At the DFT (PBEsol) level, Nb2V2C3 in R3m shows a near-Fermi-level density of states (DOS, window half-width ≈ 0.4 eV) of 0.584 states/eV per atom.
According to BEEF-vdW, a Cr atom occupying a vanadium lattice site (Cr(V)) in yttrium vanadate (YVO4) in I4_1/amd, No. 141 (1/8 substitution) (remark: doubtful: it includes the strain energy of another functional's geometry) has a substitution energy E_sub of 2.6 eV.
According to hybrid DFT (HSE06), Mn5Fe in P1, No. 1 has a theoretical E_gap of 0.0 eV.
According to hybrid DFT (HSE06), the Sr2Pt2Al3 (001) surface in C2/m, No. 12 (19.4 Å thick film) has a WF of 3.2 eV.
As measured, undoped Nb2O5 (phase not stated) has a band gap of 3.4 eV (approximate). According to r2SCAN+D3(BJ)-ATM, Zr substituting for Nb in B-Nb2O5 in C2/c (1 in 8) has a theoretical maximum gap around the Fermi energy of 2.664 eV and a theoretical ε(lowest unoccupied) − ε(highest occupied) of 0.542 eV.
At the HSEsol level, a Bi atom occupying a Sb lattice site (Bi(Sb)) (5-fold site) in Ba2ScPd4Sb3 in P-4m2, No. 115 (6.67% Bi-doped) shows a near-Fermi-level density of states (DOS, window half-width ≈ 0.4 eV) of 0.407 states/eV per atom.
At the DFT (r2SCAN) level, a S atom occupying an O lattice site (S(O)) (site 3 of 3) in Ba6O5F in C2/m, No. 12 (1/15 substitution) shows a unit cell dimension a of 6.847 Å, a lattice constant b of 11.84 Å, a c lattice constant of 6.873 Å, an average distance from the dopant site to its 6 nearest neighbors of 2.975 Å and a volume change per atom of 3.128 %.
At the r2SCAN+D3(BJ) level, Bi5SbS9 in Cm, No. 8 shows a density of 6.229 g cm⁻³, an average distance from each atom to its closest neighbor of 2.736 Å, a unit cell dimension a of 20.77 Å, a lattice constant b of 3.989 Å, a c lattice constant of 9.647 Å and a conventional unit-cell parameter β of 103.9 degrees.
According to DFT (r2SCAN), BaMgGe in Pnma, No. 62 has an incompressibility of 31 GPa.
At the hybrid DFT (HSE06) level, MnIr11Sn12 in P-31m, No. 162 shows a near-Fermi-level density of states (DOS, window half-width ≈ 0.4 eV) of 0.335 states/eV per atom, a near-EF spin polarization of -5.19 % and a maximum atom-resolved spin moment of 4.327 μ_B.
At the r2SCAN+rVV10 level, the TiNi2CuAl2 (010) surface in Amm2, No. 38 (4.2 Å thick film) shows a WF of 4.7 eV.
At the r2SCAN+D3(BJ)-ATM level, a neutral Y vacancy (site 2 of 2) in La3Y2LuO9 in P3m1 (45-atom cell, from the pure elements) shows a formation energy E_f of 13.6 eV.